{"compound": "monoclinic ordered Si0.5Ge0.5", "space_group": "Cm, no. 8", "method": "PET-OMat-S (machine-learned potential)", "enthalpy of formation [eV per atom]": 0.02}
{"compound": "cubic MnZrF6", "method": "PBE", "max. atomic spin moment ms [μ_B]": 4.917}
{"compound": "Mo2S3Te", "space_group": "Cm", "system": "sheet, 1 layer", "method": "GLLB-SC", "calculated band gap [eV]": 2.01}
{"compound": "orthorhombic YScAlInN4", "space_group": "Pmm2, no. 25", "method": "PBE", "enthalpy of formation [eV per atom]": -0.94}